First-principles data

Task: estimate the HISS result for the vacancy–magnesium complex (V_O–Mg_Si) in α-quartz SiO2 (total magnetization (μB): 0 for q = +2, 1 for q = +1, metastable minimum for q = +1) (remark: it has rearranged away from the named sites; an unsure charge correction; this method missed its lab check).
Answer: (2+/1+) defect level above the top of the valence band 2.47 eV and (2+/1+) defect level below the bottom of the conduction band 6.51 eV